Calculated properties

cubic RuSi (Pm-3m, cubic), Be in solid solution, rich limits from the elemental reference phases or the onset of spontaneous vacancy formation, neglecting secondary compound phases | PBEsol on r2SCAN geometries (remark: the same calculation in r2SCAN missed its lab check; may not be converged with the cell's size; this route is in doubt) | Q (V_Si mechanism, equilibrium, Ru-rich, from the most stable site): 2.37 eV | Q (V_Si mechanism, equilibrium, Si-rich, from the most stable site): 3.29 eV
AlCl3 coadsorbed with a pre-existing acetylacetonate adlayer (2.5 acac per nm²) on an Al/Sc-terminated Al3Sc(111) slab, 2.03 nm² cell, acac: acetylacetonate | rev-vdW-DF2 (remark: the layer rearranges into a higher form than its reference, and a lower one may exist) | shortest bond between an Al atom of the adsorbate and an Al atom of the surface: 2.66 Å | d_min(Al–Sc), adsorbate Al to surface Sc: 3.11 Å | d_min(Cl–Sc), adsorbate Cl to surface Sc: 2.64 Å | d_max(Al-Cl) within the adsorbate: 2.25 Å
SrF2 surface with (111) orientation, ligand transfer F* + AlCl(CH3)2 → CH3* + AlFCl(CH3), which hands CH3 to a top Sr atom (originally bonded to 7 F), surface area of 1.29 nm² per cell | transition-state theory on RPBE//r2SCAN+rVV10 (remark: r2SCAN+rVV10 missed its lab check on barriers; a higher saddle may lie on the way) | log10 of the reaction rate per free site (s⁻¹) from the gas at 1 Torr and 350 °C: -13.9 | log10 of the first-order rate constant in s⁻¹ for reaction of the adsorbed reactant at 150 °C: -15.0 | log10 of the first-order rate constant in s⁻¹ for reaction of the adsorbed reactant at 250 °C: -9.7 | log10 of the first-order rate constant in s⁻¹ for reaction of the adsorbed reactant at 350 °C: -6.1
Ir(111) with a quarter monolayer of O adsorbed at fcc hollows in a (2×2) pattern, O atom (bonded to C; one of 2 alike) of intact adsorbed Co(CO)3(NO), θ = 0.98 nm⁻² | RPBE ΔSCF on r2SCAN+rVV10 geometries (remark: not checked against measurements; partly dissociated, with a bond stretched by over 18%; at best metastable, as a reacted form is lower) | O 1s BE shift (after adding the work function of the surface without adsorbates, reference: O attached to C in Co(CO)3(NO) vapor): -1.93 eV
tetragonal O4SiZr (I41/amd, tetragonal), complex of a lanthanum atom occupying a zirconium lattice site and a nitrogen atom occupying an oxygen lattice site, charge +1, spin 1/2, about C1 symmetry, nucleus: La with 7 O at 2.29 to 2.47 Å and 1 N at 2.64 Å, part of the defect, 2.64 Å from the atom with the most spin | HSE06 hybrid DFT (remark: a lower, rearranged state exists; the isotropic part lacks core polarization) | lanthanum-139 principal hyperfine constant closest to zero: 15.3 MHz | intermediate-magnitude principal value of the ¹³⁹La hyperfine tensor: 15.5 MHz | largest-magnitude principal value of the ¹³⁹La hyperfine tensor: 86.4 MHz
α-cristobalite SiO2(101) with 4.9 single silanols per nm², etch step (*CH2)2(*O)SiF + H2O(g) → (*CH2)2SiF(OH) + *OH (H2O breaking the Si-O back bond; CH2 in place of two of the site's O neighbours), 1.63 nm² cell | HSE06-D3(BJ)//r2SCAN+rVV10 | calculated gap between the highest occupied and lowest unoccupied levels of the thin slab before reaction, including surface states: 7.10 eV | position of the slab's highest filled level prior to reaction, with the vacuum level set to zero: -8.38 eV | slab conduction band minimum (CBM) including surface states, relative to vacuum, before reaction: -1.28 eV | calculated thin-slab band gap including surface states at the transition state: 6.83 eV | calculated post-reaction thin-slab bandgap (products adsorbed, surface states included): 7.15 eV
hydroxylated hexagonal La2O3(0001) (10.0 OH/nm²), C atom (bonded to 3 H and C; one of 2 alike) of intact adsorbed iPrOH, θ = 0.83 nm⁻² | r2SCAN on r2SCAN+rVV10 geometries (remark: one of several forms of this termination; the surface is metastable, as it has a lower form; a little less sure, as it converged slowly) | C Bader charge (core-hole state, incl. hole charge): -1.10 e | adsorbate's uptake of Bader electrons in response to core ionisation (overstates the charge transfer): 0.10
elementary step AlH2(acac)(ads) → AlH(acac)(ads) + H(ads) on Mo(110), acac: acetylacetonate | harmonic transition-state theory on rev-vdW-DF2 (remark: this method missed its lab check on barriers) | log10 of the forward rate coefficient in s⁻¹ at 200 °C: 12.9 | log10 of the forward rate coefficient in s⁻¹ at 300 °C: 13.0 | log10 of the forward rate coefficient in s⁻¹ at 400 °C: 13.1 | log10(k_rev/s⁻¹) at 300 °C, per site at unit coverages: 10.3 | log10 of the reactive uptake coefficient per gas-surface collision at T = 300 °C: 0.0
amorphous SiOCN (hydrogen content 11 at.%, cell composition Si40O40N18C10H14), reaction Si-N + CH3OH → Si-OCH3 + H-N of one molecule with one Si-N bond, for one 1.78 Å bond taken as typical, with N (3-fold coordinated by Si, at 109° and 126° to the bond) displaced from the attacked Si (coordinated to 1 O, 2 N and 1 C) | PBE0-D3(BJ) on r2SCAN+rVV10 geometries (remark: the glass is a bond-switching model; the attacked bond doesn't fully break) | calculated product-state energy gap of the cell at the Gamma point: 6.05 eV
cubic diamond (C), tin–vacancy pair, charge 0, spin 1, about D3d symmetry, nucleus: C with 4 C at 1.51 to 1.56 Å, 1.51 Å from the atom with the most spin, mean of 12 alike | HSE06 hybrid DFT | isotropic HFCC for ¹³C: -4.53 MHz | ¹³C anisotropic hyperfine parameter b (A∥ = a + 2b): 0.67 MHz | Voronoi atomic spin population ρ: 0.004 electrons | net s-electron spin within the atom's projector augmented-wave sphere: -0.001 electrons | p-orbital spin population in the atom's PAW sphere: 0.001 electrons
Si, complex of gold on a lattice site and gallium on a lattice site, net magnetization 2 μB (q = 0), 1 μB (q = -1) | HSE06 hybrid DFT (remark: the spin is unsure; such energies were too low in their lab check) | vertical transition energy for radiative electron capture, initial charge state 0: 0.33 eV | vertical photoionization energy for electron emission from charge state -1: 0.63 eV | Eem^vert (h⁺ capture, initial q = -1): 0.51 eV | vertical photoionization energy for hole emission from charge state 0: 0.81 eV
monoclinic HfO2 (P21/c, monoclinic), complex of a magnesium atom occupying a hafnium lattice site and a sulfur atom occupying an oxygen lattice site, most stable configuration of each charge state | DD-r2SCAN (remark: not checked against measurements) | relaxation volume in charge state -2 with the Fermi level at the valence band maximum: 7.9 Å³ | relaxation volume at charge -2, Fermi level at the bottom of the conduction band: 5.4 Å³ | strain derivative of the defect formation energy, dE_f/dε, for biaxial tension in the (001) plane, q = -2, EF at the VBM: -264 meV/% | strain derivative of the defect formation energy under uniaxial tension along [100], charge state -2, Fermi level at the VBM: -108 meV/%
beta-N4Si3 (P63/m, hexagonal), complex of silicon on the nitrogen site and silicon on the nitrogen site, charge -1, spin 1/2, on the N site with 3 Si at a mean 1.73 Å and the N site with 3 Si at a mean 1.73 Å, about C1 symmetry, nucleus: Si with 4 N at 1.72 to 1.80 Å, 2.7 Å from the atom with the most spin | DD-PBE0 on HSE06 geometries (remark: this charge is never the stable one; the isotropic part lacks core polarization) | Si-29 contact hyperfine constant: 0.74 MHz | ²⁹Si dipolar hyperfine coupling T (A∥ = a_iso + 2T): -11.0 MHz
cubic CTa (Fm-3m, cubic), chromium interstitial | optB86b-vdW on r2SCAN geometries (remark: not checked against measurements) | solution energy of Cr relative to bulk Cr: 6.98 eV
amorphous In-Ga-Zn-O (In:Ga:Zn = 5:1:3), Zn atom (bonded to 5 O; 3.91 Å from the defect) at two interstitial H from a split H2 (charge 0; as one H on metal and a hydroxyl; the metals nearest to either H are Zn at 1.7 Å, Zn at 2.0 Å, In at 2.5 Å, In at 2.6 Å and In at 2.6 Å) | HSE06 on r2SCAN geometries (remark: such values missed their lab check; a learned potential made the glass) | ⁶⁷Zn C_Q: 12.4 MHz
formation of Cl⁻ and neutral CoCl(thf) by DEA to CoCl2(thf) in the gas phase, thf: tetrahydrofuran | ωB97M-V//ωB97X-D3(BJ) (remark: not checked against measurements) | thermochemical threshold at 0 K: 0.24 eV